* first intermediate in the aqueous cleavage of the Si-O bond of SiH3-OSiH3 (a cluster model of hydrogen silsesquioxane) by HF, 3 further explicit waters, etchant at 1 mol/L, associative path; at this point: adduct: ωB97M-V/SMD//B3LYP-D4 WBI of the Si–O bond to the leaving group 0.48, IAO-derived charge of the silicon center 1.03 e, IAO charge q(O) of the leaving atom -1.03 e, WBI of the newly formed Si–F bond 0.37
* second transition state for Si–O bond breaking in SiO2 etching by liquid water (cluster model Si(OH)3-OSi(OH)3), 2 further explicit waters, in pure water, associative path; at this point: H transfer: ωB97M-V/SMD//B3LYP-D4 WBI of the Si–O bond to the leaving group 0.55, IAO-derived charge of the silicon center 1.89 e, IAO charge q(O) of the leaving atom -1.04 e
* the second intermediate in the aqueous cleavage of the Si-O bond of Si(OSiH3)2F-OSiH3 (a cluster model of SiO2) by NH2O⁻, 3 further explicit waters, etchant at 1 mol/L, associative path; at this point: adduct: ωB97M-V/SMD//B3LYP-D4 WBI of the Si–O bond to the leaving group 0.52, IAO-derived charge of the silicon center 1.82 e, IAO charge q(O) of the leaving atom -1.02 e
* first transition state in the aqueous cleavage of the Si-O bond of Si(CH3)(OCH3)(CH2OC(O)(C(CH3)(=CH2)))-OCH3 by acid hydrolysis with H3O⁺, 3 further explicit waters, etchant at 1 mol/L, associative path; at this point: Si-O forms and H transfer: ωB97M-V/SMD//B3LYP-D4 WBI of the Si–O bond to the leaving group 0.51, IAO-derived charge of the silicon center 1.64 e, IAO charge q(O) of the leaving atom -0.59 e, Wiberg bond index (WBI) for the incipient Si–O bond 0.16
* third transition state in the aqueous cleavage of the Si-O bond of Si(OH)2-O in the ring Si(OH)2O(SiH2O)4 (a cluster model of SiO2) by water (helped by H3PO4), 3 further explicit waters, etchant at 1 mol/L, associative path; at this point: Si-O breaks and H transfer: ωB97M-V/SMD//B3LYP-D4 WBI of the Si–O bond to the leaving group 0.35, IAO-derived charge of the silicon center 1.89 e, IAO charge q(O) of the leaving atom -0.85 e
* second intermediate in the aqueous cleavage of the Si-O bond of Si(OH)3-OAl(OH)3⁻ (a cluster model of a silicate of Al) by HF, 3 further explicit waters, etchant at 1 mol/L, associative path; at this point: adduct: ωB97M-V/SMD//B3LYP-D4 WBI of the Si–O bond to the leaving group 0.43, IAO-derived charge of the silicon center 1.92 e, IAO charge q(O) of the leaving atom -0.88 e, WBI of the newly formed Si–F bond 0.49
* second intermediate in the aqueous cleavage of the Si-O bond of SiF3-OSiH3 (a cluster model of SiO2) by HF with H3O⁺, 3 further explicit waters, etchant at 1 mol/L, its parts already together, associative path; at this point: adduct: ωB97M-V/SMD//B3LYP-D4 WBI of the Si–O bond to the leaving group 0.43, IAO-derived charge of the silicon center 2.09 e, IAO charge q(O) of the leaving atom -0.84 e
* the second transition state in the aqueous cleavage of the Si-O bond of Si(OH)-O at a corner of the cage Si4O6, whose other corners bear H (a cluster model of SiO2) by F⁻, 3 further explicit waters, etchant at 1 mol/L, associative path; at this point: Si-O breaks: ωB97M-V/SMD//B3LYP-D4 WBI of the Si–O bond to the leaving group 0.26, IAO-derived charge of the silicon center 1.93 e, IAO charge q(O) of the leaving atom -1.02 e
* first intermediate in the aqueous cleavage of the Si-O bond of Si(OSiH3)(OH)2-OSiH3 (a cluster model of SiO2) by H3PO4 with H3O⁺, 3 further explicit waters, etchant at 1 mol/L, its parts already together, associative path; at this point: adduct: ωB97M-V/SMD//B3LYP-D4 WBI of the Si–O bond to the leaving group 0.65, IAO-derived charge of the silicon center 1.88 e, IAO charge q(O) of the leaving atom -1.00 e
* the first transition state in the aqueous cleavage of the Si-O bond of Si(OH)2F-OSi(OH)3 (a cluster model of SiO2) by HF with H3PO4, 3 further explicit waters, etchant at 1 mol/L, its parts already together, associative path; at this point: Si-F forms and H transfer: ωB97M-V/SMD//B3LYP-D4 WBI of the Si–O bond to the leaving group 0.70, IAO-derived charge of the silicon center 1.98 e, IAO charge q(O) of the leaving atom -1.02 e, Wiberg bond index (WBI) for the incipient Si–F bond 0.20
* the second transition state in the aqueous cleavage of the Si-O bond of Si(OSiH3)2F-OSiH3 (a cluster model of SiO2) by H2O2 (keeping its O-O bond), 3 further explicit waters, etchant at 1 mol/L, associative path; at this point: H transfer: ωB97M-V/SMD//B3LYP-D4 WBI of the Si–O bond to the leaving group 0.44, IAO-derived charge of the silicon center 1.90 e, IAO charge q(O) of the leaving atom -0.89 e
* first intermediate in the aqueous cleavage of the Si-O bond of Si(OSiH3)(OH)2-OSiH3 (a cluster model of SiO2) by acid hydrolysis with H3O⁺, 3 further explicit waters, etchant at 1 mol/L, associative path; at this point: adduct: ωB97M-V/SMD//B3LYP-D4 WBI of the Si–O bond to the leaving group 0.61, IAO-derived charge of the silicon center 1.89 e, IAO charge q(O) of the leaving atom -1.03 e
* first transition state in the aqueous cleavage of the Si-O bond of Si-OH at a corner of the cage Si4O6, whose other corners bear H (a cluster model of SiO2) by HF with H3O⁺, 3 further explicit waters, etchant at 1 mol/L, its parts already together, associative path; at this point: Si-F forms: ωB97M-V/SMD//B3LYP-D4 WBI of the Si–O bond to the leaving group 0.81, IAO-derived charge of the silicon center 1.90 e, IAO charge q(O) of the leaving atom -0.88 e, Wiberg bond index (WBI) for the incipient Si–F bond 0.21
* TS1 for Si–O cleavage by NH3 in the SiO2 cluster model SiF3-OSi(OH)3 in aqueous solution, 3 further explicit waters, etchant at 1 mol/L, associative path; at this point: Si-N forms: ωB97M-V/SMD//B3LYP-D4 WBI of the Si–O bond to the leaving group 0.80, IAO-derived charge of the silicon center 2.12 e, IAO charge q(O) of the leaving atom -1.02 e, Wiberg bond index (WBI) for the incipient Si–N bond 0.07
* the second transition state in the aqueous cleavage of the Si-O bond of Si(OH)3-OSi(OH)3 (a cluster model of SiO2) by acid hydrolysis with H3O⁺, 3 further explicit waters, etchant at 1 mol/L, associative path; at this point: Si-O breaks and H transfer: ωB97M-V/SMD//B3LYP-D4 WBI of the Si–O bond to the leaving group 0.28, IAO-derived charge of the silicon center 1.90 e, IAO charge q(O) of the leaving atom -0.86 e
* the intermediate in the aqueous cleavage of the Si-O bond of Si(CH3)(OH)2-OSi(OH)3 (a cluster model of a low-k organosilicate) by OH⁻, 3 further explicit waters, etchant at 1 mol/L, associative path; at this point: adduct: ωB97M-V/SMD//B3LYP-D4 WBI of the Si–O bond to the leaving group 0.48, IAO-derived charge of the silicon center 1.78 e, IAO charge q(O) of the leaving atom -1.02 e
* second saddle point on the path by which water, aided by H2SO4, cleaves the Si–O bond of the SiO2 model compound Si(OH)3-OSi(OH)3 in aqueous solution, 3 further explicit waters, etchant at 1 mol/L, its parts already together, associative path; at this point: H transfer: ωB97M-V/SMD//B3LYP-D4 WBI of the Si–O bond to the leaving group 0.46, IAO-derived charge of the silicon center 1.88 e, IAO charge q(O) of the leaving atom -0.93 e
* fourth transition state in the aqueous cleavage of the Si-O bond of SiF2-O in the ring SiF2O(SiH2O)3 (a cluster model of SiO2) by HF2⁻, 3 further explicit waters, etchant at 1 mol/L, associative path; at this point: Si-O breaks: ωB97M-V/SMD//B3LYP-D4 WBI of the Si–O bond to the leaving group 0.04, IAO-derived charge of the silicon center 2.03 e, IAO charge q(O) of the leaving atom -0.91 e
* intermediate 1 in the scission of the Si-O bond of SiO2 (cluster model Si(OH)2F-OSi(OH)3) by NH3 in an aqueous medium, 3 further explicit waters, etchant at 1 mol/L, associative path; at this point: adduct: ωB97M-V/SMD//B3LYP-D4 WBI of the Si–O bond to the leaving group 0.66, IAO-derived charge of the silicon center 1.92 e, IAO charge q(O) of the leaving atom -1.03 e, WBI of the newly formed Si–N bond 0.43
* second transition state in the aqueous cleavage of the Si-O bond of Si(OH)3-OAl(OH)2(H2O) (a cluster model of a silicate of Al) by water, 3 further explicit waters, in pure water, associative path; at this point: 2 H transfers: ωB97M-V/SMD//B3LYP-D4 WBI of the Si–O bond to the leaving group 0.40, IAO-derived charge of the silicon center 1.88 e, IAO charge q(O) of the leaving atom -0.86 e
* first intermediate in the aqueous cleavage of the Si-O bond of SiF3-OB(OH)3⁻ (a cluster model of borosilicate glass) by water, 3 further explicit waters, in pure water, associative path; at this point: adduct: ωB97M-V/SMD//B3LYP-D4 WBI of the Si–O bond to the leaving group 0.78, IAO-derived charge of the silicon center 2.02 e, IAO charge q(O) of the leaving atom -0.91 e
* third transition state in the aqueous cleavage of the Si-O bond of Si(OSiH3)2F-OSiH3 (a cluster model of SiO2) by water (helped by ethylenediamine), 3 further explicit waters, etchant at 1 mol/L, associative path; at this point: Si-O breaks: ωB97M-V/SMD//B3LYP-D4 WBI of the Si–O bond to the leaving group 0.20, IAO-derived charge of the silicon center 1.89 e, IAO charge q(O) of the leaving atom -1.03 e
* the first intermediate in the aqueous cleavage of the Si-O bond of Si(OH)F2-OSiH3 (a cluster model of SiO2) by two HF, 3 further explicit waters, etchant at 1 mol/L, its parts already together, associative path; at this point: adduct: ωB97M-V/SMD//B3LYP-D4 WBI of the Si–O bond to the leaving group 0.66, IAO-derived charge of the silicon center 2.01 e, IAO charge q(O) of the leaving atom -1.01 e
* the second intermediate in the aqueous cleavage of the Si-O bond of Si(OH)3-OSi(OH)3 (a cluster model of SiO2) by water (helped by NH4⁺), 3 further explicit waters, etchant at 1 mol/L, associative path; at this point: adduct: ωB97M-V/SMD//B3LYP-D4 WBI of the Si–O bond to the leaving group 0.63, IAO-derived charge of the silicon center 1.87 e, IAO charge q(O) of the leaving atom -1.03 e